W9C4 (R32, no. 155), (12-32)-oriented surface by r2SCAN → surface formation energy 3.18 J m⁻²
Ba7Nb2O12 (P2/c, no. 13), (100)-oriented surface by r2SCAN (remark: may be polar) → surface formation energy 1.01 J m⁻²
pyrochlore La2Ce2O7, (211)-oriented surface by r2SCAN+rVV10 → surface formation energy 1.34 J m⁻²
Ca7LaW7SbO32 (P-4, no. 81), (111)-oriented surface by r2SCAN → surface formation energy 0.77 J m⁻²
Zr11C10O2 (P-3m1, no. 164), (0001)-oriented surface by PBEsol → surface formation energy 0.22 J m⁻²
Th2CoGe2 (C2/m), (112) surface by r2SCAN → surface formation energy 1.17 J m⁻²
YCdAsSe (P3m1, no. 156), (01-11)-oriented surface by r2SCAN+rVV10 (remark: may be polar) → surface formation energy 0.72 J m⁻²
AgCuTa2O6 (C2/m, no. 12), (11-1)-oriented surface by r2SCAN (remark: perhaps lowered by a distortion) → surface formation energy 0.75 J m⁻²
MgPt (P4/mmm, no. 123), (201)-oriented surface by r2SCAN → surface formation energy 1.67 J m⁻²
Pt6Cu3H (Pmmn, no. 59), (021)-oriented surface by r2SCAN → surface formation energy 1.50 J m⁻²
BAsO3 (P-3, no. 147), (10-10)-oriented surface by r2SCAN+rVV10 → surface formation energy 0.09 J m⁻²
ZnAl2As2Te (C2221), (401) surface by r2SCAN → surface formation energy 0.70 J m⁻²